First-principles data

formula, symmetry, case, experiment, method, remark, result
trigonal Cs₂PdTeO₆, "P3̄m1, #164", "neutral Cs-site vacancy, 30-atom cell, chemical potentials of the pure elements", -, r2SCAN meta-GGA, -, E_f 5.76 eV
hexagonal CaMg₆Y₂(112̄0), "P6/mmm, #191", 13.5 Å thick film, -, HSE06 hybrid DFT, doubtful: it includes the strain energy of another functional's geometry, specific surface energy 0.91 J m⁻²
tetragonal MgNb₂Rh₃(110), "P4/mmm, #123", 8.3 Å thick film, -, BEEF-vdW, -, density of electronic states g(E) within roughly 0.2 eV on either side of the Fermi level 0.863 states/eV per atom
tetragonal La₂Rh₂In, "P4/mbm, #127", -, -, HSE06 hybrid DFT, doubtful, density of electronic states g(E) within roughly 0.2 eV on either side of the Fermi level 0.432 states/eV per atom
Bi5SbTe8S, Cm, -, -, r2SCAN+D3(BJ), -, "harmonic average of the effective mass of holes over crystal directions 0.396 m_0; E_mix (ref. Bi₅SbTe₉ and Bi₅SbS₉, both Cm) 12.24 meV per atom"
trigonal Fe₇GaAl₄(101̄0), "P3̄m1, #164", 3.5 Å thick film, -, HISS, -, density of electronic states g(E) within roughly 0.2 eV on either side of the Fermi level 0.276 states/eV per atom; spin polarisation near the Fermi level -6.44 %; largest local spin magnetic moment μ_spin 3.156 μ_B
triclinic ordered Cs₀.₅Rb₀.₅Se₃, "P1, #1", -, -, HSE06 hybrid DFT, -, ΔHf -0.58 eV/atom
trigonal Y₂CI₂, "P3̄m1, #164", "2D sheet, thickness 1 layer", -, HSE06+D3, -, calculated Eg (direct) 1.639 eV; harmonic average of the effective mass of holes over crystal directions 0.342 m_0
WMoPtAl9, P312, "Sn substituting for Al (site 4 of 4), 1 in 27", -, BEEF-vdW, -, density of electronic states g(E) within roughly 0.4 eV on either side of the Fermi level 0.448 states/eV per atom
Hf2SnSSe5, Cm, -, -, r2SCAN+D3(BJ), -, ΔHf -1.17 eV/atom
Ti10PdPt, C2/m, -, -, GGA-PBEsol, -, bulk modulus 138 GPa
tetragonal BaLaTi₂N₅, "P4/mmm, #123", -, -, r2SCAN meta-GGA, -, unit cell dimension a 3.979 Å; lattice parameter c 8.122 Å; mass per unit volume 5.707 g/cm³; ⟨dNN⟩ 2.147 Å; mean Ti–neighbor distance (5 nearest neighbors) 2.019 Å
chalcopyrite AgGaSe₂, -, -, "formation enthalpy = -239.4 kJ/mol (298 K, EMF)", SOGGA, -, ΔHf -0.38 eV/atom
trigonal PdNi₂, "P3̄m1, #164", -, -, HSE06 hybrid DFT, -, calculated bandgap energy 0.00 eV
orthorhombic La₄Ir₃Cu, "Pmm2, #25", "neutral Ir-site vacancy (site 2 of 3), 32-atom cell, chemical potentials of the pure elements", -, HSE06 hybrid DFT, doubtful: it includes the strain energy of another functional's geometry, E_f 0.99 eV
tetragonal ordered Al₀.₇₅Ga₀.₂₅N, "I4̄2m, #121", -, -, MACE-MPA-0 (machine-learned potential), -, G_VRH 113.0 GPa; aggregate Young's modulus Y (VRH) 283.0 GPa; c11 278.9 GPa; c12 147.3 GPa; c13 146.8 GPa; c33 276.0 GPa
hexagonal La2O3, P-3m1, "V substituting for La, 1 in 18", -, PBEsol+SOC, -, net spin magnetization integrated over the cell 1.987 μ_B; largest local spin magnetic moment μ_spin 1.693 μ_B; highest atom-resolved orbital moment mL in absolute value 0.002 μ_B
stibnite Sb₂S₃, "Pnma, #62", "W at the Sb position (5-fold site), 1-in-16 replacement", "undoped Sb2S3 (orthorhombic, Pnma): band gap = 1.72 eV (298 K, direct)", DD-r2SCANH, doubtful, calculated largest spacing between adjacent energy levels near the Fermi level 0.750 eV
Ba4Pt4In2SnPbGe8, I4mm, -, -, HSEsol, -, atomic volume 22.8 Å3/atom
orthorhombic NbFeP, "Pnma, #62", -, -, PBEsol+DMFT, -, largest screened d-shell local moment in the paramagnetic phase 0.100 μ_B; max. instantaneous d moment 1.705 μ_B; mass enhancement factor 1.245
Pd5SnSe, P4/mmm, -, -, r2SCAN meta-GGA, -, density of electronic states g(E) within roughly 0.4 eV on either side of the Fermi level 0.543 states/eV per atom
tetragonal NiCu₂Al, "P4/mmm, #123", "Hg at the Al position, 1-in-8 replacement", -, r2SCAN meta-GGA, -, density of electronic states g(E) within roughly 0.4 eV on either side of the Fermi level 0.398 states/eV per atom
trigonal Hf₂Zr₃N₄(101̄1), "P3̄m1, #164", 5.4 Å thick film, -, GGA-PBEsol, -, density of electronic states g(E) within roughly 0.2 eV on either side of the Fermi level 0.578 states/eV per atom
trigonal Na₂RuF₆, "P3̄1m, #162", "neutral F-site vacancy, 27-site supercell", -, GGA-PBEsol, -, density of electronic states g(E) within roughly 0.4 eV on either side of the Fermi level 0.464 states/eV per atom; spin polarisation near the Fermi level -97.62 %; net spin magnetization integrated over the cell 7 μ_B; largest local spin magnetic moment μ_spin 1.985 μ_B
triclinic Sn₂Si₅, "P1, #1", "Al at the Si position (site 10 of 10), 1-in-20 replacement", -, DFT-LDA, -, density of electronic states g(E) within roughly 0.4 eV on either side of the Fermi level 0.128 states/eV per atom
hexagonal FePb, "P6/mmm, #191", -, -, WC, -, total magnetic moment per atom 1.12 μB/atom
monoclinic NaTaBr₆, "C2/m, #12", "2D sheet, thickness 1 layer", -, r2SCAN+D3(BJ), -, conduction band minimum below the vacuum level 4.95 eV
CoWP2, P63/mmc, "(11-20) surface, 4.9 Å film", -, optB86b-vdW, doubtful: it includes the strain energy of another functional's geometry, specific surface energy 2.48 J m⁻²
Ti2Ru5Al3, P2/m, -, -, r2SCAN meta-GGA, -, ΔHf -0.81 eV/atom
rhombohedral Au, "R3̄m, #166", "neutral Au vacancy, 27-atom cell, chemical potentials of the pure elements", "Au (Fm-3m): vacancy formation energy = 0.98 eV (extrapolated to zero specimen radius, quenching)", r2SCAN+D3(BJ), -, E_f 0.59 eV
cubic SrTiO₃, "Pm3̄m, #221", "Si at the Ti position, 1-in-8 replacement", -, HSE06 hybrid DFT, doubtful: it includes the strain energy of another functional's geometry, energy of substitution 2.17 eV
orthorhombic SrMgGe(100), "Pnma, #62", 11.6 Å thick film, -, SevenNet-0+D3(BJ) (machine-learned potential), -, specific surface energy 0.96 J m⁻²